Ga6P3Sb2As (Cm) by LDA → formation energy referenced to the Cm phases of Ga2PAs and Ga2PSb 2.617 meV/atom